{"formula": "tetragonal MgNi2In", "sg": "P4/mmm", "xc": "HSE03", "computed band gap [eV]": 0.0}
{"formula": "rocksalt CaO", "case": "under uniaxial strain of -0.8% in the [110] direction", "xc": "r²SCAN", "computed band gap [eV]": 4.2, "measured": "unstrained CaO (Fm-3m): band gap 7.0 eV"}
{"formula": "L12 PtNi3", "case": "(110) biaxial strain, ε_∥ = +2%, ε_⊥ = 0", "xc": "PBEsol+DMFT", "computed band gap [eV]": 0.0}
{"formula": "InAl3P4", "sg": "Pmm2", "xc": "B1WC", "computed band gap [eV]": 2.2}
{"formula": "RhPtNiAl3", "sg": "P3m1", "case": "-4.5% biaxial strain in the (0001) plane, other dimensions held", "xc": "BEEF-vdW", "computed band gap [eV]": 0.0}
{"formula": "hexagonal Ti4CuInN2", "sg": "P-6m2", "xc": "HSE06", "computed band gap [eV]": 0.0}
{"formula": "monoclinic Ti4TaNbMo6", "sg": "Cm", "xc": "r²SCAN", "computed band gap [eV]": 0.0}
{"formula": "cubic Zr3GeO8", "sg": "P-43m", "case": "lattice parameters set to Zr3SnO8 values", "xc": "PBE0", "computed band gap [eV]": 6.3}